Formula	System	Theory	Remark	Result
gallium zinc oxide (amorphous, 1 Ga per 5 Zn)	O atom (bonded to 4 Zn; 3.08 Å from the defect) at interstitial H (charge -1; as H on metal; nearest metals Zn at 1.6 Å, Zn at 1.7 Å, Zn at 2.4 Å, Zn at 2.4 Å and Zn at 3.0 Å)	r2SCAN meta-GGA	such values missed their lab check; a learned potential made the glass; usually not the lowest form at this charge; the sign means little, as η is near 1	quadrupole coupling C_Q of ¹⁷O 2.33 MHz; field-gradient asymmetry η 0.97
indium zinc oxide (amorphous, 5 In per 1 Zn)	O atom (bonded to 3 In; 3.91 Å from the defect) at interstitial H (charge -1; as a hydroxyl; nearest metals In at 2.7 Å, In at 2.7 Å, In at 2.9 Å, In at 3.3 Å and In at 3.3 Å)	HSE06 on r2SCAN geometries	such values missed their lab check; a learned potential made the glass; metals trap two of the electrons, and in HSE06 such forms are almost never as stable as charge +1; includes a lasting rearrangement of the glass	quadrupole coupling C_Q of ¹⁷O 5.44 MHz